Simulation summary

- W2IrPtNi2 (P4mm, tetragonal), lattice parameters set to W2CoPtNi2 values: r2SCAN meta-GGA calculated band gap 0.0 eV
- SbIn3S4Te2 (Cm, monoclinic): HSE06 hybrid DFT calculated band gap 2.3 eV